Simulation summary

InGa$_{2}$P$_{3}$ in P3m1, under biaxial strain of -2.4% in the (11$\bar{2}$0) plane / GFN1-xTB (tight binding) / strain energy 12.03 meV per atom / average in-plane normal stress (+ tensile, − compressive) -3.471 GPa